First-principles data

compound  case  theory  remark  result
interstitial H near the interface of amorphous La2O3 on amorphous HfO2  3.8 Å into the amorphous HfO2 from interface 1, bonded to 1 O at charge +1, bonded to 2 Hf + 2 La at charge -1  HSE06 hybrid DFT  one site in one model; a metastable level; its depth differs with its charge; this method missed its lab check  ε(0/-1) − E_VBM, a-La2O3 1.06 eV; E_CBM(a-La2O3) − ε(0/-1) 3.66 eV; ε(0/-1) − E_VBM, a-HfO2 1.74 eV; E_CBM(a-HfO2) − ε(0/-1) 3.81 eV
oxygen-vacancy–fluorine complex near the interface of an amorphous La2O3 film on amorphous SiO2  at a depth of 6.1 Å in amorphous La2O3 from interface 1  TASK  one site in one model; a metastable level in HSE06; includes a wider rearrangement of the stack; the same calculation in HSE06 missed its lab check  ε(+2/+1) − E_VBM, a-La2O3 0.38 eV